Calculated properties

Task: estimate the r2SCAN+rVV10 with HSE06 band edges result for F-43m InP(100) on Fm-3m LaP(100).
Answer: valence band discontinuity ΔEv (positive if higher in InP) -0.171 eV and conduction band discontinuity ΔEc (positive if higher in InP) 1.14 eV

Task: estimate the r2SCAN+rVV10 with HSE06 band edges result for α-BiNbO4(010) on a tetragonal tribarium silicate (110) substrate.
Answer: valence band discontinuity ΔEv (positive if higher in BiNbO4) -1.11 eV and conduction band discontinuity ΔEc (positive if higher in BiNbO4) -1.91 eV

Q: What does r2SCAN+rVV10 with HSE06 band edges give for cubic strontium titanate (110) on a cubic SiGe(110) substrate?
A: The valence band discontinuity ΔEv (positive if higher in SrTiO3) is -3.26 eV and the conduction band discontinuity ΔEc (positive if higher in SrTiO3) is -0.930 eV.

Q: What does r2SCAN+rVV10 with HSE06 band edges give for cubic beryllium sulfide (110) on a tetragonal bismuth oxyselenide (101) substrate, fit 2?
A: The valence band discontinuity ΔEv (positive if higher in BeS) is -1.11 eV and the conduction band discontinuity ΔEc (positive if higher in BeS) is 2.02 eV.